Simulation summary

formula, space group, case, functional, remark, "activation energy for Al-vacancy-mediated diffusion at equilibrium under Cu-rich conditions, referenced to the most stable site [eV]", "equilibrium activation energy for diffusion by the Al vacancy mechanism, relative to its most stable site (Al-rich limit) [eV]"
CuAl2, I4/mcm, "Rh impurity, chemical potentials bounded by the elemental phases or spontaneous vacancy formation, competing compounds not considered", PBEsol on r²SCAN geometries, the same calculation in r2SCAN missed its lab check; this route is in doubt, 2.75, 3.80